When wurtzite GaN with Mg on 6.25% of the cation sites and Mo on 2.08% of the cation sites (stress-free, one quasi-random Ga44Mg3MoN48 cell, single domain) is calculated with r2SCAN+rVV10 (remark: not checked against measurements), the piezoelectric stress constant e33 is 0.86 C m⁻², the piezoelectric stress constant e31 is -0.45 C m⁻², the piezoelectric stress constant e15 is -0.29 C m⁻² and the e31,f is -0.68 C m⁻².